Calculated properties

Calculations on Cu3TaTe4 [P-43m] with HSE yield a computed direct band gap of 2.25 eV, a computed band gap in the presence of spin-orbit coupling of 1.60 eV and a computed lowest direct bandgap including spin-orbit interaction of 2.24 eV.
Calculations on Cu₃Pb₃Sr₃O₈Cl [Pm] with HSE yield a computed direct band gap of 0.68 eV.